Simulation summary

Ca₃PbTi₄O₁₂ (R3̄); r²SCAN; density: 4.49 g/cm³; energy above competing phases: 44 meV/atom; cohesive energy: 6.27 eV/atom